{"compound": "Zr6Si2P", "space_group": "P-62m", "method": "r²SCAN", "formation energy per atom [eV/atom]": -0.93}
{"compound": "PdPt4B", "space_group": "C2/c", "method": "r²SCAN", "interband contribution to ε2 at 3 eV": 11, "interband contribution to ε2 at 5 eV": 7.5}